compound; space group; theory; hole mass (harmonic mean over directions) [m_e]
In6P5As; P3m1, #156; revPBE; 0.131